## β-Si3N4(0001) with 6.0 NH2 and 6.0 NH per nm², reaction B-N-H* + BCl3 → B-N-BCl2* + HCl (next cycle's ligand exchange; following N-H* + BCl3 → N-BCl2* + HCl and then N-BCl2* + NH3 → N-BCl(NH2)* + HCl and then N-BCl(NH2)* + NH3 → N-B(NH2)2* + HCl; the grafted B is bonded to one NH of the surface), 1.50 nm² cell
rev-vdW-DF2//r2SCAN+rVV10 results
remark: r2SCAN+rVV10 missed its lab check on barriers
activation barrier (from the adsorbed state): 0.31 eV
transition-state energy (relative to the separated reactants): -1.19 eV
reverse barrier (from the adsorbed products): 0.24 eV
overall barrier (largest rise from any state to a later one, desorption included): 0.84 eV

## AlN(10-10), with one NH2 on each top Al and one H on each top N, reaction N-AlMe(OiPr)* + N2H4 → N-Al(OiPr)(NHNH2)* + CH4 (co-reactant's ligand exchange; following N-H* + AlMe2(OiPr) → N-AlMe(OiPr)* + CH4; the grafted Al is bonded to one N and one NH2 of the surface), 0.93 nm² cell
RPBE//r2SCAN+rVV10 results
remark: r2SCAN+rVV10 missed its lab check on barriers; a higher saddle may lie on the way; a lower path may exist
activation barrier (from the adsorbed state): 1.68 eV
transition-state energy (relative to the separated reactants): 1.72 eV
reverse barrier (from the adsorbed products): 2.47 eV
overall barrier (largest rise from any state to a later one, desorption included): 1.72 eV

## SiO2(101) (α-cristobalite, 4.9 single silanols/nm²), reaction O-SiHCl2* + H2 → O-SiH2Cl* + HCl (co-reactant's ligand exchange; following O-H* + SiHCl3 → O-SiHCl2* + HCl; the grafted Si is bonded to one O of the surface), 1.63 nm² cell
HSE06-D3(BJ)//r2SCAN+rVV10 with a ωB97M-V cluster correction results
remark: r2SCAN+rVV10 missed its lab check on barriers
activation barrier (from the adsorbed state): 2.19 eV
transition-state energy (relative to the separated reactants): 2.12 eV
reverse barrier (from the adsorbed products): 1.31 eV

## wurtzite ZnO(0001) with a bridging hydroxyl coverage of 5.6 OH/nm², reaction OH* + H2S → SH* + H2O (surface group's replacement), 1.08 nm² cell
ωB97M-V//r2SCAN+rVV10 results
remark: not checked against measurements; a barrierless path may exist; a higher saddle may lie on the way; the polar slab has an unscreened field; the product isn't quite the equation's; the saddle covers only a later part of the step
activation barrier (from the start of the path): 0.41 eV
transition-state energy (relative to the separated reactants): -1.29 eV

## silicon-rich hydrogenated amorphous silicon nitride (SiN:H) with 13% H (modelled as Si52N56H16), reaction Si-Si + H2 → Si-H + H-Si of one molecule with one Si-Si bond, at the bond with the lowest transition state found
PBE0-D3(BJ) on r2SCAN+rVV10 geometries results
remark: barely checked against measurements; the glass is a bond-switching model; probably about 0.2 eV too low, to judge by coupled cluster on molecules
activation barrier (from the molecule's lowest state beside the bond): 1.46 eV

## clean Cu(111), reaction Pt(MeCp)Me3 → Pt(MeCp)Me2* + Me* (dissociative adsorption), 0.88 nm² cell
r2SCAN+rVV10 results
remark: this method missed its lab check on barriers; a higher saddle may lie on the way; crowded by its periodic images
activation barrier (from the adsorbed state): 0.12 eV
transition-state energy (relative to the separated reactants): -0.89 eV
overall barrier (largest rise from any state to a later one): 0.12 eV

## otherwise clean Si(001)-(2×1) surface, reaction SiH2Cl* → SiH2* + Cl* (decomposition of an adsorbed fragment; the group's Cl moves to a surface Si atom that is three or more bonds from its site, and its Si atom bonds to a surface Si atom that is two bonds from its site) at the two atoms of one dimer (Si-SiH2Cl and Si-Cl), 2.36 nm² cell
RPBE//r2SCAN+rVV10 results
remark: r2SCAN+rVV10 missed its lab check on barriers; a state with two lone dangling bonds may have a lower, spin-polarized form; the reference surface relaxed to a lower form
activation barrier: 0.72 eV
reverse barrier: 0.97 eV

## clean InAs(110), reaction H2S(g) → SH* + H* (dissociative adsorption; SH goes to the In atom and H to the As atom) at two bonded surface atoms (bare In and bare As), 1.57 nm² cell
rev-vdW-DF2//r2SCAN+rVV10 results
remark: r2SCAN+rVV10 missed its lab check on barriers
activation barrier (from the adsorbed state): 0.98 eV
transition-state energy (relative to the separated reactants): 0.29 eV
reverse barrier: 0.97 eV

## Ge(110), with one H on each top Ge atom, etch step (*Ge)(*GeH)2Ge(CH3) + HCl(g) → (*Ge)(*GeH)GeCl(CH3) + *GeH2 (HCl breaking the Ge-Ge chain bond), 1.36 nm² cell
HSE06-D3(BJ)//r2SCAN+rVV10 with a ωB97M-V cluster correction results
remark: r2SCAN+rVV10 missed its lab check on barriers; a lower path may exist
activation barrier (from the adsorbed state): 1.93 eV
transition-state energy (relative to the separated reactants): 1.80 eV
reverse barrier: 0.26 eV
overall barrier (largest rise from any state to a later one): 1.93 eV

## (110) surface of MgF2, ligand transfer F* + AlCl2(CH3) → Cl* + AlFCl(CH3), which hands Cl to a top Mg atom (originally bonded to 5 F), 1.58 nm² cell
rev-vdW-DF2//r2SCAN+rVV10 results
remark: r2SCAN+rVV10 missed its lab check on barriers; no saddle was found; the ligand ends on another atom
activation barrier (from the adsorbed state): 2.09 eV

## hydroxylated In2O3 (bixbyite) (111), 3.4 bridging OH/nm^2, reaction O-H* + Ti(OiPr)4 → O-Ti(OiPr)3* + iPrOH (first ligand exchange), 1.78 nm² cell
HSE06-D3(BJ)//r2SCAN+rVV10 results
remark: r2SCAN+rVV10 missed its lab check on barriers; a more strongly bound state lies off this path
activation barrier (from the adsorbed state): 0.41 eV

## hydroxylated α-Al2O3(0001) surface (15.3 bridging OH nm⁻²), reaction O-H* + VO(OiPr)3 → O-VO(OiPr)2* + iPrOH (first ligand exchange), 1.37 nm² cell
rev-vdW-DF2//r2SCAN+rVV10 results
remark: r2SCAN+rVV10 missed its lab check on barriers
activation barrier (from the adsorbed state): 0.98 eV
transition-state energy (relative to the separated reactants): -0.35 eV
reverse barrier (from the adsorbed products): 0.38 eV
overall barrier (largest rise from any state to a later one, desorption included): 0.98 eV